With HSE06 + transition-state theory with r2SCAN prefactors, we obtain for amorphous InGaZnO4 containing an H_i defect (mean over samples) (remark: a learned potential made the glass; the activation energy is too high, to judge by measurements) a log10 of the effective defect diffusivity in cm²/s at 100 °C, Fermi level at the conduction band minimum, including trapping at charge -1 of -19.0, a log10 of the effective defect diffusivity in cm²/s at 200 °C, Fermi level at the conduction band minimum, including trapping at charge -1 of -15.2, a log10 of the effective defect diffusivity in cm²/s at 300 °C, Fermi level at the conduction band minimum, including trapping at charge -1 of -12.8 and a log10 of the effective defect diffusivity in cm²/s at 400 °C, Fermi level at the conduction band minimum, including trapping at charge -1 of -11.1.
Calculations on an O atom (bonded to 3 In and 1 Zn; 3.89 Å from the defect) at interstitial H (charge -1; as a hydroxyl; nearest metals In at 2.7 Å, In at 2.8 Å, In at 2.9 Å, In at 3.0 Å and Zn at 3.1 Å) in a-InGaZnO (In:Ga:Zn = 3:1:1) with HSE06 on r2SCAN geometries (remark: such values missed their lab check; a learned potential made the glass; metals trap two of the electrons, and in HSE06 such forms are almost never as stable as charge +1; includes a lasting rearrangement of the glass) yield a C_Q (e²qQ/h) of ¹⁷O of 2.63 MHz.
Calculations on a capacitor stack at 0 V (film: wurtzite AlN (0001), both electrodes: N-terminated WN (0001)) (8 cation planes thick, NiAs-type WN strained to fit the film, abrupt single-domain model) with TASK on r2SCAN+rVV10 geometries (remark: the same calculation in HSE06 missed its lab check; an electrode reconstructed; sensitive to spin) yield an electron SBH at the interface on the tail side of the polarization vector of 5.02 eV, an electron barrier height for polarization directed toward the interface of 5.19 eV, a p-type Schottky barrier with polarisation pointing away from the interface of 0.99 eV and a hole Schottky barrier height with polarization pointing toward the interface of 0.82 eV.
Calculations on tricarbonyl(trimethylenemethane)ruthenium adsorbed on a full inhibitor layer of butylphosphonic acid (bound by BuPO3H2 + OH* → PC4H10O3* + H2O; 5.4 per nm²), less one molecule per cell, on a-Al2O3 (7.2 OH/nm²) (1.11 nm² cell) with ωB97M-V//r2SCAN+rVV10 (remark: not checked against measurements; one patch of a glass that a learned potential made; the reference layer relaxed to a lower form; the slab has a lower form) yield a molecular adsorption energy (negative if bound) of -0.65 eV.
Calculations on SiH(NMe2)3 adsorbed on amorphous Si3N4 with 4.3 NH2 and 4.3 NH per nm² (coverage 0.86 per nm², intact) with r2SCAN+rVV10 (remark: one small patch, and a learned potential made the glass; the surface is metastable, as it has a lower form) yield a net QTAIM charge of the adsorbate of 0.00 e and an adsorption-induced change in vacuum level, ΔE_vac of -0.23 eV.
With r2SCAN+rVV10, we obtain for an unsupported 5-cation-layer ZrO2 (111) slab cleaved from the monoclinic P21/c phase (with 1 × (O added as a peroxide) on each face per 49 Å² cell) (remark: not checked against measurements) a γ_surf (mean of both faces, relative to the crystal and free O2 at 0 K) of 1.6 J/m², a ΔE vs. bulk m-phase (P21/c) and free O2 at 0 K of 501.4 meV per cation, a ΔE per O added as peroxide (from bare film + O2, ΔE < 0 favourable) of 0.190 eV, an unsigned vacuum potential jump ΔV_vac between opposite faces of 0.00 eV and an IP − IP_bare (each from the bulk valence band edge and averaged over both faces) of 0.25 eV.
Calculations on atomic F adsorbed on AlN(10-10), with one OH on each top Al and one H on each top N (coverage 1.08 per nm²) with ωB97M-V//r2SCAN+rVV10 (remark: not checked against measurements; the surface is metastable, as it has a lower form; a bond of the surface opens) yield an adsorption energy (negative if bound) of -1.83 eV and an adsorption energy using one-half the total energy of free F2 as the zero of -1.02 eV.
Calculations on an F atom (bonded to C; one of 5 alike) of intact adsorbed hexafluoroacetylacetone (enol) on a-HfO2 (6.7 OH/nm²) (coverage 0.84 per nm²) with PBEsol ΔSCF on r2SCAN+rVV10 geometries (remark: not checked against measurements; one small patch, and a learned potential made the glass; at best metastable, as a reacted form is lower; a bond of the surface opens) yield a F 1s CLS w.r.t. the C-bound F site of gas-phase H(hfac) (heavy-neighbour distance 1.34 Å) of -1.61 eV.
Calculations on the reaction Al(C2H5)3Cl* + Cu* → Al(C2H5)2Cl* + Cu(C2H5)* on Al-terminated θ-CuAl2(001) with RPBE//rev-vdW-DF2 (remark: this method puts whole depositions too far uphill; the surface itself rearranges) yield a ΔE_rxn (species adsorbed separately) of -0.49 eV.
Calculations on the symmetric tilt grain boundary (107)[010] of C11b-type WSi2 with r2SCAN (remark: not checked against measurements) yield a grain boundary formation energy of 2.326 J/m² and an excess volume per area, ΔV/A of 0.33 Å.
With ωB97M-V//ωB97X-D3(BJ), we obtain for gaseous IrOI2 (name: diiodooxoiridium) (remark: not checked against measurements; probably a little low, as the bonds to iodine come out too short) an electron affinity (vertical) of 2.71 eV and a vertical photodetachment energy of the anion of 3.44 eV.
With PBE0-D3(BJ)//ωB97X-D3(BJ), we obtain for the gas-phase dissociative ionization e⁻ + TiO → Ti + O⁺ + 2 e⁻ (remark: not checked against measurements; a ground state's spin is unsure) a minimum energy thermochemically required for the reaction at 0 K of 20.75 eV.
With scalar-relativistic r2SCAN, we obtain for an isolated pair of neutral He and W atoms (lowest electronic state found, positive if the W end is positive) a dipole moment at R = 0.35 Å of 0.75 D, a dipole moment at R = 0.4 Å of 0.90 D, a dipole moment at R = 0.45 Å of 1.05 D, a dipole moment at R = 0.5 Å of 1.20 D, a dipole moment at R = 0.6 Å of 1.04 D and a dipole moment at R = 0.7 Å of 1.21 D.
Calculations on Sc-substituted polar orthorhombic ZrO2 with Sc on 6.25% of cation sites and 1.56% of the O sites vacant to compensate it ((111) film at 0% biaxial strain, one quasi-random Zr30Sc2O63 cell, single domain, axis 1 the long one and 3 along the polarization as counted from fluorite) with r2SCAN+rVV10 yield a piezoelectric tensor component e33 at fixed internal coordinates of 0.62 C m⁻², an internal-strain term of e33 of -1.98 C m⁻² and an elastic constant C33 without internal-strain relaxation of 420 GPa.
Calculations on carbon on a phosphorus site at an antiphase domain boundary lying on (110) in GaP (F-43m) (after sliding sideways from the ideal structure, charge -1) with r2SCAN (VASP) yield a carbon Bader net charge at the nearest site to the fault plane of -1.3 e, a closest carbon–phosphorus contact at the position nearest the plane of the fault of 1.874 Å, an off-center displacement of C at the site closest to the fault plane of 0.05 Å, a Bader charge on C in the bulk-like region far from the fault of -1.3 e, a shortest C–Ga bond length far from the fault of 2.040 Å and a distance of the C atom from its ideal site in the bulk-like region far from the fault of 0.01 Å.
With r2SCAN+rVV10, we obtain for wurtzite Al0.75Sc0.25N with Y on 2.08% of the cation sites (stress-free, one quasi-random Al35Sc12YN48 cell, uniform polarization reversal through the layered hexagonal structure) a half of the polarisation reversal 2P_s along the c-axis of 116.0 μC/cm2, a mean anion displacement between the two polarization states, relative to the cations of 1.097 Å and a path-averaged dynamical charge of the anion of -3.00 e.